Simulation summary

| Compound | System | Functional | Remark | Electrostatic potential difference (top vacuum minus bottom vacuum) [V] |
|---|---|---|---|---|
| monolayer SnS2 on a polar monolayer of α-In2Se3-type Ga2Se3 | 1×1 on 1×1 cells, the polar layer strained to fit, the polar layer's dipole towards SnS2, which lies on its fourfold side | HSE06-D3(BJ) on r²SCAN+rVV10 geometries | not checked against measurements; rough, as the gap is nearly or fully closed | 1.386 |